DFT results

According to RPBE//rev-vdW-DF2, the reaction Al(CH3)2I* → Al(CH3)I* + CH3* on Mo(110) (remark: no saddle was found on the path; a reactant or product has no intact minimum; further bonds break past the saddle) has a maximum energy along the proposed reaction path, relative to the gas-phase reactant of 0.12 eV.
According to DFT-HSE06, wurtzite ZnO with Li on 8.33% of the cation sites and Sc on 8.33% of the cation sites (stress-free, one quasi-random Zn40Li4Sc4O48 cell) (remark: the same calculation in r2SCAN+rVV10 missed its lab check) has an in-plane optical dielectric constant (perpendicular to c) of 3.60 and an electronic contribution-only relative permittivity ε$_{∞}$,33, 3 ∥ c of 3.66.
According to r²SCAN with semicore states, an In atom (bonded to 5 O at 2.06 to 2.29 Å) in underdense amorphous InGaZnO$_{4}$ of density 5.24 g/cm³ (non-defective cell, melt-quench realization 3) (remark: such values missed their lab check, which had only other elements; a learned potential made the glass) has a ¹¹⁵In nuclear quadrupole coupling constant (C_Q) of -301 MHz.
According to DFT-r2SCAN, the polar Pca2₁ phase of Hf$_{0.5}$Zr$_{0.5}$O$_{2}$ with 3.12 cat.% In and 3.12 cat.% Ta (fully relaxed at zero stress, one Hf$_{15}$Zr$_{15}$InTaO$_{64}$ special quasirandom structure, uniform switching path that exchanges the polar and spacer layers) (remark: not checked against measurements) has an E$_{reversed}$ − E$_{initial}$ (dopants fixed in place) of -0.4 meV per formula unit and a ½ΔP on switching, c-axis component of 51.6 μC cm⁻².
According to transition-state theory on rev-vdW-DF2//r²SCAN+rVV10, the reaction Ru(cymene)(chd) → Ru(cymene)* + chd* (Ru(cymene)(chd) = (1,3-cyclohexadiene)(p-cymene)ruthenium) at a full inhibitor layer of aniline (bound by aniline → C6H6N* + ½ H2; 1.9 per nm²) on bare Ru(0001) (1.57 nm² cell, gas at 10 Pa) (remark: not checked against measurements; a spectator ligand has slipped on or left its metal; from a constrained structure, not a true saddle; its electronic state is in doubt; with estimated vibrations) has a log10 k$_{fwd}$ (k$_{fwd}$ in s⁻¹, adsorbed reactant) at 250 °C of -7.7.
At the PBE0-D3(BJ) level, the gas-phase reaction CH3C(CH3)2CH3 → CH3C(CH3)CH3 + CH3 shows a Δ$_{r}$H(298 K) of 345.6 kJ mol⁻¹ and an entropy change on reaction at a temperature of 298 K and a pressure of 1 bar of 203 J/(mol K).
At the RPBE//r²SCAN+rVV10 level, the reaction Cu* + 2 Cl* + TMEDA(g) → Cu vacancy + CuCl2(TMEDA)(g) (TMEDA = tetramethylethylenediamine) at a top Cu atom (originally bonded to 4 Cl) on (001) facet of CuCl$_{2}$ (surface area of 1.67 nm² per cell) (remark: not checked against measurements; a lower magnetic state may exist; its electronic state is in doubt) shows an overall reaction energy per atom removed of 0.31 eV.
According to PBEsol on rescaled r²SCAN geometries, a freestanding 0.56-nm-diameter nanowire oriented along the [111] direction of cubic Rh [Fm$\bar{3}$m] (12 atoms per unit cell) (remark: a lower magnetic state may have been missed) has a density of states at the Fermi level of 1.98 states/(eV atom).
At the RPBE//r²SCAN+rVV10 level, hydroxylated monoclinic ZrO$_{2}$($\bar{1}$11) with 4.5 μ-OH per nm², after adsorbing 4.5 HF/nm² (surface area of 1.33 nm² per cell) (remark: a rebuilt layer, which a real surface needn't reach) shows a vacuum level shift relative to the unmodified surface, referenced to the electrostatic potential deep in the slab of 0.64 eV.
According to ωB97X-D3(BJ), the gas-phase ligand exchange ScCl3 + SiH(CH3)3 → ScHCl2 + SiCl(CH3)3 has a length of the first reactant's scandium–chlorine bond undergoing reaction of 2.27 Å, a Mayer bond order of the first reactant's reacting scandium–chlorine bond of 1.09, a Hirshfeld charge of Sc in the first reactant of 0.70 e, an internuclear distance of the reacting Si–H bond in the second reactant of 1.49 Å, a Mayer bond order of the reacting Si-H bond in the second reactant of 0.94 and a Hirshfeld (stockholder) charge of silicon in the second reactant of 0.36 e.
According to PBEsol + non-self-consistent spin-orbit coupling on rescaled r²SCAN geometries, an unsupported (100) film with a thickness of 0.41 nm, made of cubic Ag [Fm$\bar{3}$m] (2-atomic-layer-thick film) has a density of states at the Fermi level of 0.317 states/(eV atom).
According to ωB97M-V//ωB97X-D3(BJ), the reaction WOS$_{2}$⁺(g, rearranged) → WS$_{2}$⁺(g) + O(g) (remark: not checked against measurements) has a D(0 K) of 5.34 eV.
According to r²SCAN+rVV10, Al$_{0.75}$Sc$_{0.25}$N in the flat-layer P6_3/mmc-type hexagonal structure (planarity imposed), 8.33% of cation sites occupied by La (+1% biaxial strain relative to the wurtzite phase's (0001) plane, one Al$_{32}$Sc$_{12}$La$_{4}$N$_{48}$ SQS cell) has a N effective coordination number of 3.4 and a mean bond length around N of 1.917 Å.
According to HSE06 ΔSCF on r²SCAN geometries, a hydroxyl's O at interstitial H (charge +1) in amorphous indium-zinc oxide (2:1 In:Zn) (remark: a learned potential made the glass; some sites include a lasting rearrangement of the glass) has a 1σ spread of the O 1s core-level binding-energy shift over 8 sites of 0.42 eV.
At the HSE06 ΔSCF on r²SCAN+rVV10 geometries level, a Hf atom (in C9H24HfN3; bonded to 3 N, and to O of the surface) of the adsorbed product of the step O-H* + Hf(NEtMe)4 → O-Hf(NEtMe)3* + HNEtMe on Si(100)-(2×1) slab with one OH at the same end of every dimer in a row and one H at the opposite end (θ = 0.85 nm⁻²) (remark: not checked against measurements; the product may have lower forms; less sure, as electrons probably drifted into a level that the hole pulls down; less sure for a transition metal in a compound) shows a ΔBE(Hf 4f7/2) vs. Hf bonded to 4 N in Hf(NEtMe)4(g) of -0.06 eV.
At the a collision-limit estimate on ωB97M-V//PBE0-D3(BJ) level, the gas-phase reaction ZnF → Zn + F (remark: not checked against measurements) shows a log10 of the upper limit to the high-pressure-limit rate constant (s⁻¹) at 200 °C of -16.8, a log10 of the upper limit to the high-pressure-limit rate constant (s⁻¹) at 300 °C of -11.3 and a log10 of the upper limit to the high-pressure-limit rate constant (s⁻¹) at 400 °C of -7.5.
At the HSE06 ΔSCF on r²SCAN+rVV10 geometries level, an I atom (in H2ISi; bonded to Si; accepting an H bond from O) of the adsorbed product of the step O-H* + SiH2I2 → O-SiH2I* + HI on hydroxylated α-Al2O3(0001), with 15.3 bridging OH per nm² (coverage 0.73 per nm²) (remark: not checked against measurements; the product may have lower forms) shows an I 3d5/2 XPS chemical shift referenced to the I atom bonded to Si in the free SiH$_{2}$I$_{2}$ molecule of -2.36 eV.
At the DFT-PBEsol level, wurtzite-phase GaN (+1% biaxial strain in the (0001) plane of the film) (remark: not checked against measurements) shows an a lattice parameter of 3.214 Å and a unit-cell parameter c of 5.161 Å.
At the DFT-r2SCAN level, a C$_\text{i}$ center in monoclinic GaAl$_{7}$N$_{8}$ [Cm] (ordered alloy) (remark: the spin is unsure; a lower state may be missing) shows a number of unpaired electrons per defect of charge +4 of 0.0, a number of unpaired electrons per defect of charge +2 of 0.0, a number of unpaired electrons per defect of charge +1 of 1, a number of unpaired electrons per defect of charge -1 of 1, a number of unpaired electrons per defect of charge -2 of 0.0 and a m$_{loc}$(C), q = +1, PAW-sphere projection of 0.13 μB.
At the rev-vdW-DF2 level, an ordered monolayer of the thiol C11H24OS (R-SH → RS* + H*, R = 11-hydroxyundecyl, H* on a surface anion) on bare monoclinic HfO2(001) (2.53 molecules per nm², 2 per cell) (remark: not checked against measurements; includes a rearrangement of the surface) shows a monolayer formation energy per molecule from the uncoated substrate and the vapor (negative values favorable) of -2.40 eV and a reaction energy per unit area relative to the uncoated surface and gas-phase molecules (negative = favorable) of -6.1 eV/nm².
According to optB86b-vdW on r²SCAN geometries, Pt migration by the vacancy mechanism in RuAl [Pm-3m] (on Al's site, paired with a vacancy of Al) (remark: the same calculation in r2SCAN missed its lab check; a lower, disordered structure isn't counted; a structure wasn't relaxed in its final electronic state; an upper bound; the vacancy wasn't relaxed in its final electronic state) has an E$_{a}$ for diffusion at constant c$_{v}$ of 2.83 eV.
At the rev-vdW-DF2 level, the reaction Ti(NH)Br* + H* → Ti(NH)* + HBr* on N/Ti-terminated TiN(100) (remark: this method missed its lab check; freeing the products takes more than this barrier; only an estimate, as no saddle converged; a reactant or product has no intact minimum) shows an activation barrier from reactants adsorbed at infinite separation of 2.68 eV.
At the DFT-r2SCAN level, an O atom (bonded to 1 In and 3 Zn; 3.30 Å from the defect) at an O vacancy (charge 0; the missing O was bonded to 4 Zn; nearest metals Zn at 1.5 Å, Zn at 1.9 Å, Zn at 2.2 Å, Zn at 2.3 Å and Zn at 3.3 Å) in amorphous In-Zn oxide (In:Zn = 1:3) (remark: such values missed their lab check; a learned potential made the glass; includes a lasting rearrangement of the glass) shows a ¹⁷O NMR quadrupolar coupling parameter C_Q of -2.27 MHz and an EFG tensor asymmetry of 0.53.
According to harmonic transition-state theory on rev-vdW-DF2, CH$_{3}$C(C)CH$_{2}$* → CH$_{3}$C(C)CH* + H* on W(110) (remark: this method missed its lab check on barriers) has a log10 of the rate constant of the forward reaction in s⁻¹ at 200 °C of 10.4, a log10 of the rate constant of the forward reaction in s⁻¹ at 300 °C of 10.9, a log10 of the rate constant of the forward reaction in s⁻¹ at 400 °C of 11.3 and a common logarithm of the rate constant of the back reaction in s⁻¹ per site, at 300 °C and unit coverages of 4.5.